[DFT (PBEsol)] ScInSi2O7 in C2, ε_biax = -1% in the (001) plane: total energy per atom referenced to zero strain = 1.794 meV atom⁻¹, mean in-plane stress σ∥ (positive = tensile) = -2.227 GPa
[PET-MAD-S 1.6+D3(BJ) (machine-learned potential)] HfZr2S3Se3 in P3m1, -4.5% uniaxial strain along [11-20], other dimensions held: total energy per atom referenced to zero strain = 20.61 meV atom⁻¹, stress along the uniaxial loading direction (positive for tension) = -6.323 GPa
[DFT (PBEsol)] In3AsSb2 in I-4m2, (001)-plane biaxial strain: +2.25%, cell clamped out of plane: total energy per atom referenced to zero strain = 9.819 meV atom⁻¹, mean in-plane stress σ∥ (positive = tensile) = 2.060 GPa
[DFT-LDA] ScAl5N6 in R3, ε_biax = +3% in the (11-20) plane (remark: doubtful): total energy per atom referenced to zero strain = 18.32 meV atom⁻¹
[SevenNet-0 (machine-learned potential)] InGa3As2Sb2 in Pm, shear strain of +3.38% between the [001] and [010] directions: total energy per atom referenced to zero strain = 1.815 meV atom⁻¹, τ_shear = 0.600 GPa
[DFT (PBEsol)] In4Ga4As7Sb in Amm2, uniaxial strain ∥ [100]: -0.8%: total energy per atom referenced to zero strain = 0.395 meV atom⁻¹, stress along the uniaxial loading direction (positive for tension) = -0.621 GPa
[DFT (PBEsol)] LaAlO3 in I4/mcm, shear strain of +4.5% between the [110] and [001] directions: total energy per atom referenced to zero strain = 8.540 meV atom⁻¹, τ_shear = 6.278 GPa
[PET-OMAD-S (machine-learned potential)] InGa3Al2N6 in R3, ε_biax = -1.5% in the (0001) plane: total energy per atom referenced to zero strain = 6.654 meV atom⁻¹, mean in-plane stress σ∥ (positive = tensile) = -6.179 GPa
[PBE+D3(BJ)] P-AuBr, uniaxial strain ∥ [100]: -3%: total energy per atom referenced to zero strain = 1.096 meV atom⁻¹, stress along the uniaxial loading direction (positive for tension) = -0.431 GPa
[DFT (PBE)] Al2InN3 in Cmc21, +3% biaxial strain in the (001) plane, other dimensions held: total energy per atom referenced to zero strain = 26.77 meV atom⁻¹, mean in-plane stress σ∥ (positive = tensile) = 11.01 GPa
[SevenNet-l3i5 (machine-learned potential)] α-SnCN2H5I3 in Amm2, +1.5% uniaxial strain along [010]: total energy per atom referenced to zero strain = 0.114 meV atom⁻¹, stress along the uniaxial loading direction (positive for tension) = 0.118 GPa
[DFT (PBE)] MgZnSi2N4 in P21, -4.5% uniaxial strain along [001]: total energy per atom referenced to zero strain = 18.27 meV atom⁻¹, stress along the uniaxial loading direction (positive for tension) = -12.20 GPa
[Tersoff (force field)] Ge3Si2 in R3m, -1.5% biaxial strain in the (100) plane: total energy per atom referenced to zero strain = 5.827 meV atom⁻¹, mean in-plane stress σ∥ (positive = tensile) = -2.984 GPa
[DFT-LDA] Sb4S3Te3 in C2/m, uniaxially strained by +2.4% along [001], zero transverse strain: total energy per atom referenced to zero strain = 3.725 meV atom⁻¹, stress along the uniaxial loading direction (positive for tension) = 1.746 GPa
[MACE-MPA-0 (machine-learned potential)] HfZrN2 in P-3m1, uniaxial strain ∥ [11-20]: -0.75%: total energy per atom referenced to zero strain = 0.850 meV atom⁻¹, stress along the uniaxial loading direction (positive for tension) = -3.047 GPa
[PET-OMat-S (machine-learned potential)] Ni2AgSn in Fm-3m, (110)-plane biaxial strain: +3.6%, cell clamped out of plane: total energy per atom referenced to zero strain = 30.93 meV atom⁻¹, mean in-plane stress σ∥ (positive = tensile) = 8.371 GPa
[DFT (PBEsol)] W2MoSi6 in C222, uniaxial strain ∥ [100]: -0.75%: total energy per atom referenced to zero strain = 0.976 meV atom⁻¹, stress along the uniaxial loading direction (positive for tension) = -3.090 GPa
[DFT (PBEsol)] Cu2ZnSnS4 in I-42m, +0.75% shear strain between [110] and [001]: total energy per atom referenced to zero strain = 0.138 meV atom⁻¹, τ_shear = 0.315 GPa
[r2SCAN meta-GGA] Sn2Ge5Si5 in P1, shear strain of +0.75% between the [010] and [001] directions: total energy per atom referenced to zero strain = 0.197 meV atom⁻¹, τ_shear = 0.318 GPa
[PET-OMat-S (machine-learned potential)] MgZnO2 in Pm, +1% biaxial strain in the (010) plane: total energy per atom referenced to zero strain = 1.363 meV atom⁻¹, mean in-plane stress σ∥ (positive = tensile) = 1.833 GPa
[DFT (PBEsol)] SnSi4C5 in I-4m2, ε_biax = -1.5% in the (100) plane: total energy per atom referenced to zero strain = 8.239 meV atom⁻¹, mean in-plane stress σ∥ (positive = tensile) = -7.780 GPa
[GFN1-xTB (tight binding)] CoNi4Si10 in Immm, +2.4% biaxial strain in the (001) plane: total energy per atom referenced to zero strain = 6.756 meV atom⁻¹, mean in-plane stress σ∥ (positive = tensile) = 2.611 GPa
[GFN1-xTB (tight binding)] In2PAs in R3m, ε_biax = -2.4% in the (0001) plane: total energy per atom referenced to zero strain = 9.992 meV atom⁻¹, mean in-plane stress σ∥ (positive = tensile) = -2.476 GPa
[SevenNet-0 (machine-learned potential)] Si5GeP8 in Pm, ε_biax = +1.5% in the (010) plane: total energy per atom referenced to zero strain = 2.776 meV atom⁻¹, mean in-plane stress σ∥ (positive = tensile) = 1.330 GPa